Within DFT (r2SCAN), Ti₆MnP₂ (space group No. 189) is found to have an electrons per atom (filled shells, Ti 3d) of 3.0, a band centre from the Fermi level (filled shells, Ti 3d) of -1.62 eV, an electrons per atom (filled shells, Mn 3d) of 5.9, a band centre from the Fermi level (filled shells, Mn 3d) of -2.16 eV, an electrons per atom (filled shells, P 3p) of 3.9 and a band centre from the Fermi level (filled shells, P 3p) of -4.16 eV.